At the HSE06 on r²SCAN geometries level, a Ga atom (bonded to 4 O; 3.61 Å from the defect) at interstitial H (charge -1; as a hydroxyl; nearest metals Zn at 2.4 Å, Ga at 2.5 Å, Ga at 2.7 Å, Zn at 2.9 Å and Zn at 2.9 Å) in amorphous InGaZnO4 (remark: such values missed their lab check; a learned potential made the glass; it may ionize in a larger cell; metals trap two of the electrons, and in HSE06 such forms are almost never as stable as charge +1) shows a nuclear quadrupole coupling constant C_Q of ⁷¹Ga of -15.5 MHz.